DFT results

C on O's site near the interface of amorphous Al2O3 on β-Ga2O3(-201), interface 1, 3.4 Å deep in β-Ga2O3
functional: DFT (r2SCAN)
remark: one site in one model; shallow levels aren't counted; includes a wider rearrangement of the stack; a more oxidized form may be more stable; its depth differs with its charge
stable charge with the Fermi level at the VBM of β-Ga2O3: 4 e
stable charge with the Fermi level at the CBM of β-Ga2O3: -1 e